First-principles data

- rhombohedral Ta-Mo compound Ta2Mo3 [R-3m], lattice parameters set to V2Mo3 values: LDA (VWN) density of states within about 0.2 eV of the Fermi level 0.497 states/eV per atom
- LiAg2Al3O6 [C2/m], on the lattice of LiAg2Ga3O6: DFT (PBEsol) lowest optical phonon at the zone centre (negative if imaginary) 103.9 cm⁻¹, mean electronic relative permittivity 4.612, long-wavelength refractive index (mean over directions) 2.147
- rhombohedral magnesium hafnium oxide (MgHfO3) [R3c]: DFT (PBEsol) calculated band gap 5.12 eV
- tetragonal Ba-Ag-Ga-Sn compound BaAgGaSn2 [I4mm]: DFT (PBEsol) elastic constant C33 78.28 GPa, elastic constant C44 35.08 GPa, Drude plasma energy (mean over directions) 5.094 eV, Drude plasma energy (in the basal plane) 5.727 eV, Drude plasma energy (along c) 3.499 eV, resistivity times mean free path, ρλ (mean over directions) 16.82 10⁻¹⁶ Ω m²